Calculated properties

Crystal, Symmetry, Case, Functional, Remark, Result
"GaEt3 adsorbed on bare cubic TaN(100), distorted", -, "coverage 0.65 per nm², intact", r2SCAN+rVV10, "the thin slab distorts; the surface is metastable, as it has a lower form", net charge of the adsorbed species by Bader partitioning -0.13 e; work function shift upon adsorption -0.17 eV
F/α-cristobalite SiO₂(101) at a coverage of 4.9 nm⁻², -, "etch step (*O)SiF3 + CHF3(g) → *OCHF2 + SiF4(g) (CHF3 breaking the last Si-O back bond; once the site has reacted with 2 HF), 1.63 nm² cell", r2SCAN+rVV10, this method missed its lab check on barriers, "energy barrier from the adsorbed reactants to the transition state 2.42 eV; barrier height relative to the separated reactants 2.19 eV; reverse activation energy relative to the adsorbed products 2.50 eV; maximum energy increase from any state to any later state along the reaction path, counting desorption 2.42 eV"
gaseous BBrI, -, name: bromoiodoboron, binary-encounter-Bethe (BEB) theory on Hartree-Fock orbitals with an ωB97M-V threshold, not checked against measurements, Maxwellian electron-impact ionization rate coefficient at Te = 2 eV 5.5e-16 m³/s; Maxwellian electron-impact ionization rate coefficient at Te = 3 eV 3.7e-15 m³/s; Maxwellian electron-impact ionization rate coefficient at Te = 5 eV 2.1e-14 m³/s; Maxwellian electron-impact ionization rate coefficient at Te = 10 eV 9.3e-14 m³/s
RuSi, "Pm-3m, cubic", ruthenium–silicon divacancy, r2SCAN meta-GGA, not checked against measurements, migration activation volume 2.4 Å³; effective attempt frequency ν* from the Vineyard formula 14 THz; magnitude of the imaginary frequency at the saddle point 4.6 THz